| Compound | System | Theory | Remark | Relative energy vs. surface F [eV] |
|---|---|---|---|---|
| interstitial F atom beneath the tetragonal MoSi$_{2}$(112) surface with Si termination | 4 F adatoms per cell (4.8 nm⁻²), the most weakly bound one moved to its preferred site between 2.15 and 4.3 Å deep while the rest remain adsorbed | rev-vdW-DF2 | this method missed its lab check on pure metals; metastable, as a structure with a displaced host atom lies lower | 5.47 |
| Si-terminated C54-TiSi$_{2}$(111) with subsurface interstitial F | axes a < b < c, the most weakly bound atom of an adsorbed layer of 4.4 F atoms/nm² (3 per cell), with the others left on the surface, most stable site up to 2.15 Å deep | BEEF-vdW on rescaled rev-vdW-DF2 geometries | the same calculation in rev-vdW-DF2 missed its lab check on pure metals; the clean surface is partly reconstructed; reference state: metastable, as a structure with another adatom moved lies lower | 3.07 |